Calculated properties

- AlHF2* → AlHF* + F* on Al/Ni-terminated NiAl(110): r2SCAN+rVV10//rev-vdW-DF2 (remark: this method puts whole depositions too far uphill) reaction energy (each species adsorbed separately) 1.00 eV
- aqueous conversion of [Al(C2H3O2)(OH)(H2O)4]⁺ (octahedral, singlet, ligand bound by 1 carboxyl O) to [Al(C2H3O2)(OH)(H2O)3]⁺ (octahedral, singlet, ligand bound by 2 carboxyl O), balanced by liquid water; ligand, in any protonation state: acetate: LC-ωPBE-D3(BJ)/SMD//B3LYP-D4 with no outer waters (remark: not checked against measurements) standard Gibbs energy change at 25 °C -0.1 kJ/mol
- gas-phase electron–ReS3 collision process yielding the ReS2⁺ fragment ion, a neutral S atom and 2 free electrons: CCSD(T)//ωB97X-D3(BJ) (remark: not checked against measurements; some of this molecule's thresholds have a large triples correction; a ground state's spin is unsure) thermochemical threshold energy at 0 K 13.26 eV
- amorphous SiO2 with 4.1×10¹⁴ OH/cm², reaction C6H15OSi* + H* → C6H16OSi at a full inhibitor layer of butyl(dimethylamino)dimethylsilane (bound by SiMe2(nBu)(NMe2) + H* → SiC6H15* + C2H7N; 2.1 per nm²), 1.45 nm² supercell: HSE06-D3(BJ)//r2SCAN+rVV10 (remark: r2SCAN+rVV10 missed its lab check on layers' densities and losses; one patch of a glass that a learned potential made; the slab has a lower form) reaction energy (to the adsorbed products) 1.96 eV, reaction energy (to the separated products) 3.00 eV, desorption energy of the gaseous product 1.05 eV
- Mo(N(CH3)2)4 adsorbed on Si-terminated hexagonal MoSi2(10-11): r2SCAN+rVV10//rev-vdW-DF2 (remark: the same calculation in rev-vdW-DF2 missed its lab check on binding energies) harmonic free energy of adsorption at 10 Pa (200 °C) -0.90 eV, harmonic free energy of adsorption at 10 Pa (300 °C) -0.51 eV, harmonic free energy of adsorption at 10 Pa (400 °C) -0.12 eV
- interstitial H near the interface of nitrided SiO2 on 4H-SiC(11-20), 1.5 Å deep in the amorphous SiO2 measured from interface #2, number of bonds: 1 to N for charge +1 e, 1 to Si for charge -1 e: HISS (remark: one site in one model; shallow levels aren't counted; its depth differs with its charge) stable charge with the Fermi level at the VBM of 4H-SiC 1 e, stable charge with the Fermi level at the CBM of 4H-SiC -1 e
- germanium, substitutional Cu, total spin moment of 1 μB in the -2 charge state and 0 μB in the -3 charge state: HSE06 mass-weighted displacement ΔQ between the charge states (-2/-3) 2.34 amu^½ Å, largest displacement of an atom between the charge states (-2/-3) 0.09 Å
- amorphous HfO2 with 6.7×10¹⁴ OH/cm², reaction PhPO3H2 → C6H6O3P* + H* (by O-H scission; PhPO3H2 = phenylphosphonic acid), 1.19 nm² supercell: ωB97M-V//r2SCAN+rVV10 (remark: not checked against measurements; one patch of a glass that a learned potential made) reaction energy (from the separated reactants to the adsorbed products) -2.53 eV
- Fe(NO)2⁻ + CO channel of dissociative attachment to Fe(CO)(NO)2 in the gas phase: ωB97M-V//ωB97X-D3(BJ) (remark: not checked against measurements; spin-contaminated) thermochemical threshold energy at 0 K -0.15 eV
- As dangling bond, one As, one Ga and one In backbond, near the Al2O3/In0.5Ga0.5As(001) interface with As-terminated In0.5Ga0.5As, 1.4 Å into the In0.5Ga0.5As from interface 2, the lower As-terminated (001) face of In0.5Ga0.5As against Al2O3, total charge 0, reaction: As• + NH3 → As-NH2 + H: HSE06 (remark: one path at one site in one model; the bonds that change differ from those named; the released atom ends up bonded, not free; not checked against measurements) forward barrier 0.96 eV
- the reaction PtF6* + SiI3* → PtF5* + SiFI3* on Si-terminated PtSi(011) (axes b < a < c): RPBE//rev-vdW-DF2 (remark: a pose with a barely broken bond is lower; no saddle, as the path falls straight to the products; further bonds break past the saddle) energy of the proposed path's top above the separately adsorbed reactants 0.03 eV
- amorphous phase of In-Ga-Zn-O with 3:1:2 cation stoichiometry, O atom (bonded to 3 In and 1 Zn at 2.07 to 2.28 Å), sample 3, generated by quenching, no defect introduced: r2SCAN with semicore states (remark: such values missed their lab check; a learned potential made the glass) quadrupole coupling C_Q of ¹⁷O 4.07 MHz
- amorphous In-Ga-Zn oxide (In:Ga:Zn = 1:1:2), O atom (bonded to 1 In and 3 Zn at 1.96 to 2.23 Å), defect-free, quenched sample 1: r2SCAN (remark: such values missed their lab check; a learned potential made the glass) quadrupole coupling C_Q of ¹⁷O -2.57 MHz, field-gradient asymmetry η 0.35
- gas-phase electron-impact dissociative ionization Hf(O)H2 + e⁻ → O⁺ + HfH2 + 2e⁻: PBE0-D3(BJ)//ωB97X-D3(BJ) (remark: not checked against measurements) thermochemical threshold energy at 0 K 21.61 eV
- the aqueous equilibrium [Al(H2O)6]³⁺ + C4H5NO4²⁻ ⇌ [Al(C4H5NO4)(H2O)3]⁺ + 3 H2O, ligand, in any protonation state: iminodiacetate: ωB97M-V/SMD//B3LYP-D4 with no outer waters (remark: this method missed its lab check; the method's mean absolute error on like measurements is 8.1 log units) log10 of the binding constant at 25 °C 30.3, standard Gibbs energy of reaction at 25 °C -173.0 kJ/mol
- titanium disilicide (space group #70), S at an interstitial site, axes labelled so that c > b > a: PBEsol (remark: not checked against measurements; a host atom left its site as it relaxed) formation energy relative to that of S's most stable site (extreme Ti-rich limit, where a native defect costs no energy) 3.87 eV, formation energy relative to that of S's most stable site (extreme Si-rich limit, where a native defect costs no energy) 2.11 eV, formation energy relative to that of S's most stable site (chemical potentials midway between their two extremes) 2.99 eV
- dinickel silicide (space group #62), native Ni interstitial, two Ni atoms sharing one Ni site, pair axis roughly ∥ ⟨010⟩: RPBE + dilute-defect thermodynamics with r2SCAN vibrations (remark: not checked against measurements) log10 of the equilibrium concentration per lattice site at 400 °C (stoichiometric crystal) -19.7, log10 of the equilibrium concentration per lattice site at 400 °C (0.2 at.% excess Ni) -18.4, log10 of the equilibrium concentration per lattice site at 400 °C (0.2 at.% excess Si) -23.5
- amorphous In-Ga oxide (In:Ga = 1:5), H atom (neighbours Ga at 1.53 Å (which has 3 O); nearest O at 2.38 and 2.65 Å) at interstitial H (charge -1; as H on metal; nearest metals Ga at 1.5 Å, Ga at 2.8 Å, Ga at 3.1 Å, Ga at 3.3 Å and In at 3.4 Å): r2SCAN (remark: such values missed their lab check, which had only other elements; a learned potential made the glass; usually not the lowest form at this charge) quadrupole coupling C_Q of ²H 0.082 MHz, field-gradient asymmetry η 0.04
- bare W(110) slab, N atom (bonded to 2 C, and to 2 W of the surface) of intact adsorbed imidazole, coverage = 0.88/nm2: r2SCAN on r2SCAN+rVV10 geometries Bader charge of N (ground state) -1.25 e, Bader charge of N (with the core hole, counting its charge) -1.20 e, adsorbate's gain of Bader electrons with the core hole (which overstates the charge transfer) 0.78
- aqueous conversion of [FeF2(H2O)4]⁺ (octahedral, sextet) to [FeF2(H2O)3]⁺ (trigonal bipyramidal, sextet), H₂O(l) used to balance the equation: PBE0-D3(BJ)/SMD//B3LYP-D4 with no outer waters (remark: not checked against measurements) standard Gibbs energy change at 25 °C 23.0 kJ/mol
- Cl adatom on bare TiN(111), Ti-terminated: rev-vdW-DF2 (remark: not checked against measurements; the program warned about an electronic state) adsorption energy from the free atom (negative if bound) -5.374 eV
- substitutional Ru at a site 2.1 Å below the Cu(111) surface: r2SCAN+rVV10 on rescaled rev-vdW-DF2 geometries (remark: the same calculation in rev-vdW-DF2 missed its lab check on pure metals) substitution energy (Ru taken from solid Ru, Cu returned to solid Cu) 1.18 eV, segregation energy (from the like site 4.1 Å deep, negative if this site is favored) 0.18 eV
- bare Ir(111) slab, C atom (bonded to 3 H and Si; one of 2 alike) of intact adsorbed SiMe2(NMe2)2, coverage = 0.98/nm2: r2SCAN on r2SCAN+rVV10 geometries Bader charge of C (ground state) -0.77 e, range of the initial-state C 1s shifts over the like atoms (highest less lowest) 0.27 eV
- magnesium- and silicon-codoped wurtzite AlN, with 8.33% and 8.33% of cation sites occupied, respectively, single-domain (0001) epitaxial film, -1% biaxial strain, alloy modeled by one Al40Mg4Si4N48 SQS: LDA (remark: not checked against measurements) piezoelectric constant e33 1.44 C/m², piezoelectric constant e31 -0.71 C/m², piezoelectric constant e15 -0.44 C/m², piezoelectric constant e31,f of a clamped film -1.14 C/m²
- platinum (space group #225), Cl–vacancy complex, chlorine uptake from gaseous Cl2 at a site bordered by 9 Pt, counting the cost of creating the vacancy: r2SCAN+rVV10 on rescaled r2SCAN geometries (remark: not checked against measurements; run without spin, though r2SCAN would give the crystal moments) solution energy (without zero-point energy) 2.50 eV, solution energy (with zero-point energy from r2SCAN) 2.52 eV
- low-density amorphous InGaZnO4 (4.75 g/cm³), O atom (neighbours Zn at 1.85 Å (which has 3 O), Ga at 1.90 Å (4 O), In at 2.12 Å (3 O); 2.68 Å from the defect) at an O vacancy (charge 0; the missing O was bonded to 2 In and 1 Zn; nearest metals In at 2.1 Å, In at 2.2 Å, Zn at 2.5 Å, Zn at 2.8 Å and Zn at 3.6 Å): r2SCAN with a full core hole (remark: such values missed their lab check; a learned potential made the glass) shift of the onset of the O K-edge absorption (relative to the same atom without the defect) -0.48 eV, shift of the centroid of the O K-edge absorption (relative to the same atom without the defect) -0.21 eV
- amorphous Si3N4, surface groups: 4.3 NH2/nm² + 4.3 NH/nm², reaction N-H* + EtI → N-C2H5* + HI (EtI = iodoethane), 1.16 nm² supercell: r2SCAN+rVV10 (remark: not checked against measurements; its edge-sharing tetrahedra may be unusually reactive; one patch of a glass that a learned potential made; the slab has a lower form) reaction energy (from the separated reactants to the separated products) 0.26 eV
- parallel-stacked bilayer PtSe2 (AbC AbC), stacking sequence read from the bottom up, capital letters denote anions: optB86b-vdW (remark: not checked against measurements) theoretical band gap 0.3 eV
- first transition state in the aqueous cleavage of the Si-Si bond of Si(SiH3)F2-SiH3 (a cluster model of silicon) by water (helped by H3PO4), 3 further explicit waters, etchant at 1 mol/L, associative path; at this point: Si-O forms and H transfer: B3LYP-D4/C-PCM Si-Si distance (bond to the leaving group) 2.350 Å, magnitude of the imaginary frequency 654 cm-1, Si-O distance (forming bond) 2.097 Å, angle between the forming bond and the bond to the leaving group 87 degrees
- H:Ge(001)-2×1 with one Sn atom paired with the first atom in its dimer, reaction H* + H* → H2(g) (recombinative desorption) at neighbouring atoms of two dimers in one row (Ge-H and Ge-H), 2.56 nm² surface cell: RPBE//r2SCAN+rVV10 (remark: not checked against measurements) reaction energy (to the separated products) 1.01 eV, reaction energy (to the adsorbed products, before desorption) 1.04 eV, desorption energy of the gaseous product -0.03 eV
- Mn solute at the Σ5 (210)[001] STGB in bcc Mo, GB solute coverage = 1.13 atoms nm⁻²: r2SCAN (remark: this method missed its lab check) segregation energy from its most stable site in bulk Mo (negative if bound) (most stable site) -0.46 eV
- InAs (F-43m) with 6.25% of the In atoms replaced by Al (1.1×10²¹ cm⁻³), ordered neutral dopants, r2SCAN+rVV10 lattice parameters of the pristine host, spin-orbit coupling neglected: LAK on r2SCAN geometries (remark: not checked against measurements) shift of the valence band edge on doping (aligned at the host's cores) -0.037 eV, spectral weight kept by the valence band edge 97 %, share of the valence band edge on Al 0.6 %, shift of the conduction band edge on doping (aligned at the host's cores) 0.013 eV, spectral weight kept by the conduction band edge 100 %, share of the conduction band edge on Al 2.1 %